Computed values

compound & symmetry & case & functional & result \\
\hline
AgZn2InTe4 & I-42m & - & r2SCAN+rVV10 & lattice thermal conductivity along the most conductive direction at 300 K (BTE, r2SCAN) 3.79 W/(m K) \\
CuGa2AsTe2 & I-4m2 & - & r2SCAN+rVV10 & lattice thermal conductivity along the most conductive direction at 300 K (BTE, r2SCAN) 15.96 W/(m K) \\
CdInSbTe & Pmn21 & temperature: 300 & r2SCAN+rVV10 & lattice thermal conductivity along the most conductive direction at 300 K (BTE, r2SCAN) 5.06 W/(m K); isotope-pure κph at T = 300 K, averaged over directions (BTE, r2SCAN) 4.64 W/(m K); four-phonon contribution to the total scattering rate of heat-carrying phonons at 300 K (BTE, r2SCAN) 23.5 %; mean free path above which phonons carry half of the heat at 300 K (Boltzmann transport, r²SCAN) 162.1 nm; lattice contribution to the thermal conductivity along a at 300 K (Boltzmann transport, r2SCAN functional) 5.06 W/(m K); b-axis κl at T = 300 K obtained by solving the BTE with the r²SCAN functional 4.09 W/(m K) \\
Zr₃WN₆ & Cmc2₁ & - & DFT-r2SCAN & lattice thermal conductivity along the most conductive direction at 300 K (BTE, r2SCAN) 7.72 W/(m K) \\